First-principles data

InGaS2 [R3m, #160], 2D form, thickness 1 layer by HSE06@PBE (remark: doubtful) → ionization potential 6.72 eV
InGaSe2 [R3m, #160], 2D form, thickness 1 layer by PBE+D3(BJ) (remark: doubtful) → ionization potential 6.04 eV